Simulation summary

Formula, System, Theory, Remark, Result
amorphous In-Ga oxide (In:Ga = 1:5), "O atom (bonded to 1 In and 2 Ga; 3.08 Å from the defect) at an O vacancy (charge +2; the missing O was bonded to 1 In and 2 Ga; nearest metals Ga at 2.1 Å, In at 2.3 Å, Ga at 3.1 Å, Ga at 3.5 Å and In at 3.6 Å)", LAK on r²SCAN geometries, such values missed their lab check; a learned potential made the glass, NQCC C_Q for ¹⁷O 5.59 MHz
a-Ga2O3, "O atom (bonded to 3 Ga; 2.97 Å from the defect) at an O vacancy (charge +2; the missing O was bonded to 3 Ga; nearest metals Ga at 2.3 Å, Ga at 2.3 Å, Ga at 2.5 Å, Ga at 3.1 Å and Ga at 3.1 Å)", DFT-r2SCAN, such values missed their lab check; a learned potential made the glass, NQCC C_Q for ¹⁷O 5.90 MHz; electric-field-gradient (EFG) asymmetry η 0.36
amorphous 2:1:2 indium-gallium-zinc oxide, "O atom (bonded to 1 In and 2 Zn at 1.87 to 2.01 Å), undefected host, quenched structure no. 7", LAK on r²SCAN geometries, such values missed their lab check; a learned potential made the glass, NQCC C_Q for ¹⁷O 4.53 MHz
amorphous oxide of Ga and Zn in the atomic ratio 2:1, "O atom (neighbours Ga at 1.86 Å (which has 4 O), Ga at 1.92 Å (5 O), Zn at 1.97 Å (5 O), Zn at 2.16 Å (3 O); 3.04 Å from the defect) at an O vacancy with one H 2.0 Å away (charge -1; as H on metal; the missing O was bonded to 2 Ga and 2 Zn; the metals nearest to the vacant site are Ga at 1.5 Å, Zn at 1.6 Å, Ga at 2.0 Å, Zn at 2.7 Å and Zn at 2.8 Å)", LAK on r²SCAN geometries, "such values missed their lab check; a learned potential made the glass; metals trap two of the electrons; the sign means little, as η is near 1", NQCC C_Q for ¹⁷O 2.19 MHz; electric-field-gradient (EFG) asymmetry η 0.94